DFT results

NiMoF6 in R-3, neutral Mo-on-Ni antisite (Mo_Ni), 32 atoms per supercell by r2SCAN+rVV10 → total magnetic moment per cell 0.000 Bohr magnetons